MnV8W3 (P-4m2, tetragonal) by SCAN (remark: doubtful: it includes the strain energy of another functional's geometry) => ΔE_mix vs. Fd-3m WV2 and Fd-3m MnV2 24.05 meV/atom